{"compound": "MnPdTeO6", "space_group": "P-31c", "method": "r2SCAN+U", "largest atomic magnetic moment [μB]": 4.26, "spontaneous magnetization [T]": 0.00, "ferromagnetic stabilization energy relative to the lowest competing magnetic order [meV per magnetic atom]": -11}
{"compound": "monoclinic Zn2WO4", "space_group": "C2/c, no. 15", "method": "DFT-HSE06", "calculated band-gap energy [eV]": 1.9}
{"compound": "monoclinic Ta4Nb4Re", "space_group": "C2/m, no. 12", "method": "DFT-r2SCAN", "mass density [g/cm^3]": 13.50, "E_hull (compound itself excluded from the hull) [meV atom⁻¹]": 4, "E_coh per atom [eV per atom]": 7.31, "electronic density of states at the Fermi level N(EF) [per eV per atom]": 0.94}
{"compound": "monoclinic SrZrGeO5(100) surface", "space_group": "C2/c, no. 15", "method": "DFT-r2SCAN", "γ_surf [J/m²]": 0.7}
{"compound": "rhombohedral ScPd4Al3(11-20) surface", "space_group": "R-3m, no. 166", "method": "DFT-r2SCAN", "workfunction [eV]": 4.4}
{"compound": "Hf2W3Re2", "space_group": "I4/mmm", "system": "spin-orbit: if heavy", "method": "Ziman's formula (on r2SCAN's electron-phonon coupling, with PBEsol's spin-orbit correction)", "temperature coefficient of the phonon-limited resistivity at room temperature (r2SCAN, with any spin-orbit correction) [% per K]": 0.361}
{"compound": "orthorhombic SrTeO4", "space_group": "Pbcn, no. 60", "method": "r2SCANh, of the electrons alone, at long wavelengths", "Δn": 0.108, "optical index n": 1.735}
{"compound": "Sm2PdP2", "space_group": "P63/mmc", "method": "DFT-r2SCAN", "Drude plasma frequency calculated with r2SCAN [eV]": 2.53, "r2SCAN resistivity of a square wire of width 8 nm at room temperature [μΩ-cm]": 64.0, "phonon-limited electrical resistivity at 77 K from the Ziman formula [μΩ-cm]": 9.60, "Drude relaxation time at room temperature (r2SCAN) [fs]": 13.0, "r2SCAN relative temperature coefficient of the electron-phonon resistivity, d(ln ρ)/dT, at room temperature [% per K]": 0.364, "resistivity ratio of the least conductive to the most conductive direction at the r2SCAN level": 6.78}
{"compound": "MgZn4O5", "space_group": "P3m1", "method": "r2SCAN, for one domain at 0 K", "absolute c-axis piezoelectric strain coefficient d33 [pC/N]": 13.2}
{"compound": "orthorhombic Ti4Fe2As3", "space_group": "Amm2, no. 38", "method": "Meep, on r2SCAN", "wire-grid polarizer extinction ratio at 365 nm [dB]": 25.7, "wire-grid transmittance T at λ = 365 nm [%]": 65}
{"compound": "CuPt-type InGaP2", "method": "AMSET without the carriers' screening of phonons (r2SCAN's bands fitted to HSE06's, with spin-orbit coupling)", "fraction of hole scattering due to polar phonons in the pure crystal at 600 K [%]": 89, "AMSET peak σS² along the most favorable axis divided by σS² along the least favorable axis at equal p-type doping and 600 K": 1.5, "doping-optimised p-type AMSET power factor along the most favourable axis at 600 K [μW/(cm K²)]": 32.1, "σ (p = 10¹⁹ cm⁻³, 600 K, AMSET) [S/cm]": 76, "AMSET-calculated mobility at 600 K for a hole concentration of 10¹⁹ cm⁻³ [cm²/(V s)]": 47}
{"compound": "Ca3WO6", "space_group": "P21/c", "system": "gap: G0W0, wavelength: 365, pitch: 164, height: 292", "method": "Meep, on r2SCAN with the gap of G0W0@r2SCAN", "flat-lens zone efficiency at λ = 365 nm [%]": 60.9}